Computed values

With r²SCAN+rVV10, we obtain for one Ar atom in hydrogenated a-SiCN containing 21 atom % H (Si$_{46}$N$_{32}$C$_{26}$H$_{28}$ supercell) (at one cell's bottleneck, in a ring of 10 Si, 6 C and 4 N atoms, centred 1.69 Å from the nearest atom of the undisturbed glass, closest contact Ar to H 2.24 Å, at the transition state) (remark: the glass is a bond-switching model) a Bader charge on Ar of -0.02 e, a largest shift in position of a host atom of 0.75 Å and a deformation energy of the glass of 0.48 eV.
Calculations on one Ar atom in amorphous Ta3N5 (at one cell's bottleneck, centred 1.65 Å from the nearest atom of the undisturbed glass, closest contact Ar to N 2.61 Å, at the transition state) with r²SCAN+rVV10 (remark: a learned potential made the glass; bonds of the glass change; what the saddle joins is unconfirmed; the barrier is only a lower bound for its path; a lower path may be missing) yield a Bader charge on Ar of -0.06 e, a largest shift in position of a host atom of 2.31 Å, a deformation energy of the glass of 3.97 eV and a ΔE$_{strain}$ remaining in the host after gas removal of 1.06 eV.
With r²SCAN, we obtain for argon trapped by the aluminum vacancy in Ti$_2$AlC (space group P6$_3$/mmc, #194) (Ar coordination: 6 Ti + 6 Al) a Bader charge on Ar of -0.27 e and a V$_{Bader}$(Ar) of 19.3 Å^3.
Calculations on one Ar atom in SiOₓ glass (x = 1.5, simulated as Si$_{44}$O$_{66}$) (at one cell's bottleneck, in a ring of 7 Si and 5 O atoms, centred 1.96 Å from the nearest atom of the undisturbed glass, closest contact Ar to O 2.54 Å, at the transition state) with r²SCAN+rVV10 (remark: the glass is a bond-switching model) yield a Bader charge on Ar of -0.02 e, a largest shift in position of a host atom of 0.64 Å and a deformation energy of the glass of 0.79 eV.
With r²SCAN+rVV10, we obtain for one Ar atom in amorphous As2Se3 (at one cell's lowest site, centred 2.69 Å from the nearest atom of the undisturbed glass, closest contact Ar to Se 3.35 Å, at rest) (remark: a learned potential made the glass) a Bader charge on Ar of -0.04 e, a largest shift in position of a host atom of 0.78 Å and a deformation energy of the glass of 0.12 eV.
With r²SCAN, we obtain for argon trapped by the aluminum vacancy in platinum dialuminide (PtAl$_2$) (space group Fm$\bar{3}$m, #225) (Ar coordination: 4 Pt + 6 Al) a Bader charge on Ar of -0.11 e and a V$_{Bader}$(Ar) of 17.8 Å^3.